First-principles data

Crystal	Symmetry	Case	Functional	Remark	Result	experiment
RuHf₂	P4/mmm	-	PET-MAD-S 1.6 (machine-learned potential)	-	heat of formation -0.6 eV per atom	-
BaLi₂CsBr₅	P4/mmm	-	r2SCAN-L	-	calculated max. energy gap near EF 4.567 eV; calculated E_LUMO − E_HOMO 4.567 eV	-
YBr₃	R3̄	-	r2SCAN+D3(BJ)	-	lattice parameter a 7.087 Å; cell parameter along the c axis 19.13 Å; crystallographic density Dx 3.934 g/cm³; average nearest-neighbor distance 2.796 Å; mean layer spacing 6.378 Å	a = 7.072, c = 19.15 Å (BiI3 type), density = 3.95 g/cm³ (FeCl3 type)
Cd6ZnS7	I-4m2	neutral Zn-on-Cd antisite (site 1 of 3), 28-atom cell, from the pure elements	LDA	doubtful: it includes the strain energy of another functional's geometry	ΔEf 0.0 eV	-
GaNaCl₄	P2₁2₁2₁	Cd substitutional on Na (Cd_Na), 1 in 4	AM05	doubtful	total spin moment ms of the cell 0.500 μB; maximum atom-resolved spin moment 0.311 μB	-
Sn₃TeSe₈	R3̄m	-	HSE06+D3(BJ)	-	calculated VBM–CBM gap 0.3 eV	-
W2IrRh	I4/mmm	(100) surface, 5.8 Å film	HSEsol	-	density of states within about 0.2 eV of the Fermi energy 0.698 states/eV per atom	-
Ra2TeF2	I4/mmm	As substituting for Te, 1 in 5	r2SCAN	doubtful: the cell's symmetry or starting geometry may have kept it from a lower structure	substitution energy E_sub 2.7 eV	-
TiMnO4	I-4m2	-	r2SCAN	-	lattice parameter a 3.738 Å; cell parameter along the c axis 9.348 Å; crystallographic density Dx 4.241 g/cm³; average nearest-neighbor distance 1.895 Å; minimum nearest-neighbour distance 1.881 Å	-
Au4AgIn	C2/m	-	rSCAN	-	calculated VBM–CBM gap 0.0 eV	-
CuAg₂Co	R3m	(112̄0) facet, 5.4 Å film	HSE06	-	WF 4.0 eV	-
ZrS	P4/nmm	Br substitutional on S (Br_S), 1 in 16	optB86b-vdW	doubtful: it includes the strain energy of another functional's geometry	substitution energy E_sub 2.1 eV	-
Zn₂Rh₄TiMg	P4/mmm	Cd substitutional on Zn (Cd_Zn) (site 1 of 2), 1 in 8	HSE06	-	density of states within about 0.4 eV of the Fermi energy 0.302 states/eV per atom	-
Al₃V₂	P4₁32	-	PET-OMat-S (machine-learned potential)	without LO-TO splitting	highest-frequency Γ mode without LO–TO splitting 346 cm⁻¹	-
AuPtMg₂Ba	I4mm	neutral C in an interstitial position (Cᵢ), 25-atom cell, from the pure elements	PBEsol	-	ΔEf 1.9 eV	-
HNiOCl	Cm	-	PBEsol	-	maximum atom-resolved spin moment 1.524 μB	-
Ti2Ir3Sn2	R3m	-	PBEsol	doubtful: the cell is unstable against strain in DFT	second-order elastic constant C11 229.3 GPa; second-order elastic constant C12 225.7 GPa; second-order elastic constant C13 142.7 GPa; second-order elastic constant C33 264.0 GPa; second-order elastic constant C44 19.02 GPa	-
Tl₂SiSe₃	P1̄	neutral Se monovacancy (V_Se) (site 1 of 3), 36-atom cell, from the pure elements	HSE06	doubtful: it includes the strain energy of another functional's geometry	ΔEf 2.0 eV	-
BiGaPd₂Ti₂	I4̄2d	-	PBEsol	without LO-TO splitting	highest-frequency Γ mode without LO–TO splitting 260 cm⁻¹	-
Al₈Cu₂IrRu	C222	neutral Cu antisite on the Al site (Cu_Al) (next to 11 Al, 2 Cu and 2 Ru), 36-atom cell, from the pure elements	HSE06	doubtful: it includes the strain energy of another functional's geometry	ΔEf 1.0 eV	-
CrThS₃	Pnma	(001) facet, 5.8 Å film	PBEsol	not the ground state	magnetic moment per atom 0.8 μB/atom	-
Ni₂PtCo₂	-	(001) slab, about 8 Å thick ({110} on the underlying tetragonal axes), with Pd for the outermost Co	r2SCAN	-	magnetic moment per atom 0.9 μB/atom	-
MoTi₄	P2₁/m	(010) facet, 8.7 Å film	r2SCAN+SOC	-	density of states within about 0.2 eV of the Fermi energy 1.313 states/eV per atom	-
Hf2Ti2Al3	Cmmm	neutral Al-on-Hf antisite, 28-atom cell	r2SCAN+SOC	-	density of states within about 0.4 eV of the Fermi energy 0.595 states/eV per atom	-
BiAu₄In₂Sb	Amm2	-	PBEsol	-	volume per atom 22 A^3/atom	-
KGeF3	P21/m	(100) surface, 13.5 Å film	SOGGA	-	electron affinity χ 1.4 eV	-
Cu₃Ag₅	C2/m	(100) facet, 13.5 Å film	r2SCAN+D3(BJ)-ATM	-	WF 4.3 eV	-
In2Ga5As2Sb5	Imm2	Se substituting for As, 1 in 4	optB86b-vdW	doubtful: it includes the strain energy of another functional's geometry	substitution energy E_sub -0.1 eV	-
Y3Cu2In3	P-62m	(10-10) surface, 6.5 Å film	r2SCAN	doubtful	density of states within about 0.2 eV of the Fermi energy 1.008 states/eV per atom	-
VBiO₄	C2	-	r2SCAN	-	calculated lowest direct band-gap energy E_dir 3.260 eV	-
VBa₃O₅	I4/mcm	neutral Ba monovacancy (v_Ba) (10-fold site), 36-atom cell	r2SCAN	-	calculated E_LUMO − E_HOMO 0.253 eV	-
ThZrTiO6	Cm	-	r2SCAN	-	calculated VBM–CBM gap 3.7 eV	-